First-principles data

[r2SCAN] Au2PdY (Fmmm): colour CIELAB (L*) = 75, colour CIELAB (a*) = 9, colour CIELAB (b*) = 1, colour CIELAB (C*) = 9
[r²SCAN+rVV10 shifted to the HSE06 gap] C5H11KO8S (P21): refractive index at 589 nm (nearly perpendicular to the ab plane) = 1.60, refractive index at 589 nm (along b) = 1.61, refractive index at 589 nm (at 10° from a) = 1.62
[r²SCAN+rVV10] SrSnBi2 (P4/mmm): electrons per atom (filled shells, Bi 6p) = 3.5, band centre from the Fermi level (filled shells, Bi 6p) = -2.53 eV
[r²SCAN+U] F6LiNpTl (P-31c): field gradient Vzz (Li) = -0.073 ×10²¹ V/m², field gradient's asymmetry (Li) = 0.00, quadrupole coupling size (Li) = 0.070 MHz, highest NQR line (Li) = 0.035 MHz, field gradient Vzz (Tl) = -5.05 ×10²¹ V/m², field gradient's asymmetry (Tl) = 0.00
[r2SCAN] InGa3Bi (C2/m): states at the Fermi level per eV per atom of its element (In 5s) = 0.084, states at the Fermi level per eV per atom of its element (In 5p) = 0.31, states at the Fermi level per eV per atom of its element (Ga 4s) = 0.065, states at the Fermi level per eV per atom of its element (Ga 4p) = 0.27, states at the Fermi level per eV per atom of its element (Bi 6s) = 0.038, states at the Fermi level per eV per atom of its element (Bi 6p) = 0.37
[r²SCAN+U] AsCl6CoNa (P312): hole mass (in the ab plane) = 5.3 m_e, hole mass (along c) = 5.1 m_e
[r2SCAN] MnNbSi (P-62m): resistivity times mean free path along worst axis = 28.6 ×10⁻¹⁶ Ω m²
[r²SCAN+rVV10] C14H5AsO5S2W (P-1): field gradient Vzz (W) = 25.7 ×10²¹ V/m², field gradient's asymmetry (W) = 0.13, field gradient Vzz (As) = -12.4 ×10²¹ V/m², field gradient's asymmetry (As) = 0.84, quadrupole coupling size (As) = 92.9 MHz, highest NQR line (As) = 51.7 MHz